Formula  System  Method  Remark  Co 2p3/2 core-level binding energy relative to E_F (calibrated against one experimental peak) [eV]
adsorbate-free Co(0001)  surface Co atom (bonded to 9 Co, and to O of the adsorbate; 0.1 Å above the adsorbate-free surface's top heavy atom; one of 3 alike) beside intact adsorbed O2, 1.19 nm⁻² coverage  PBEsol ΔSCF on r2SCAN+rVV10 geometries  its calibration, in a metal, may not carry over; at best metastable, as a reacted form is lower; about the mean of a spin-split line  778.28